Computed values

amorphous Al2O3 with 7.2 OH per nm², surface Al atom (bonded to 5 O; 1.9 Å below the adsorbate-free surface's top heavy atom) beside intact adsorbed AlMe2(OiPr), coverage 0.90 per nm² | HSE06 ΔSCF on r²SCAN+rVV10 geometries (remark: its lab check passed, but had no case like this; one small patch, and a learned potential made the glass; the surface is metastable, as it has a lower form; a bond of the surface opens) | core-level Al 2p3/2 binding-energy shift (relative to the substrate's own line): 0.67 eV